Task: estimate the r²SCAN result for Pd replacing Si in alpha-quartz O<sub>2</sub>Si [P3<sub>2</sub>21] (ground-state configuration in each charge state) (remark: the supercell may bias an open shell's anisotropy; not checked against measurements).
Answer: slope of the formation energy with tensile biaxial strain in the (001) plane (charge +1, Fermi level at the valence band top) 64 meV/%, slope of the formation energy with tensile strain under uniaxial stress along [100] (charge +1, Fermi level at the valence band top, minimum over orientations) 2 meV/% and slope of the formation energy with tensile strain under uniaxial stress along [100] (charge +1, Fermi level at the valence band top, maximum over orientations) 40 meV/%

Q: What does optB88-vdW//rev-vdW-DF2 give for Mo((CH3)3CN)2(N(CH3)2)2 adsorbed on Mo(110) (remark: the same calculation in rev-vdW-DF2 missed its lab check)?
A: The adsorption energy (negative if bound) is -4.69 eV and the formation energy (against Mo(s), CH4(g), NH3(g) and H2(g)) is 5.44 eV.